DFT results

Within LAK on r2SCAN geometries, an H atom (nearest O at 0.991 and 1.82 Å; its O has Ga at 1.87 Å (which has 4 O), Ga at 1.96 Å (5 O)) at an O vacancy holding two H (charge +1; as one H on metal and a hydroxyl; the missing O was bonded to 3 Ga; nearest metals Ga at 2.0 Å, Ga at 2.2 Å, Ga at 2.6 Å, Ga at 2.7 Å and Ga at 2.9 Å) in Ga₂O₃ in the amorphous phase (remark: a learned potential made the glass; this form is never the stable one in HSE06) is found to have a site-projected s spin magnetisation (PAW sphere) of 0.006 electrons.